Calculated properties

tetragonal MgLa2O2Se2 (P-4m2), T = 600 K / r²SCAN / κL,a: 4.4 W m-1 K-1 / κL,b: 4.4 W m-1 K-1 / c-axis lattice thermal conductivity: 1.3 W m-1 K-1
trigonal Ba3P6O6N8 (P-3), T = 300 K / r²SCAN / κL,a: 4.8 W m-1 K-1 / κL,b: 4.8 W m-1 K-1 / c-axis lattice thermal conductivity: 3.0 W m-1 K-1
orthorhombic HfCuTlS3 (Cmcm), T = 300 K / r²SCAN / lattice thermal conductivity κL: 1.5 W m-1 K-1 / kL (no isotope scattering): 1.6 W m-1 K-1 / lattice thermal conductivity at a crystallite size of 100 nm: 1.4 W m-1 K-1 / lattice component of thermal diffusivity: 0.86 mm²/s / CV: 1.80 MJ/(m³ K) / Cv-weighted anharmonic phonon linewidth as % of frequency: 5.1
orthorhombic SiS2, T = 300 K / r²SCAN+rVV10 / κL,a: 1.1 W m-1 K-1 / κL,b: 1.2 W m-1 K-1 / c-axis lattice thermal conductivity: 35 W m-1 K-1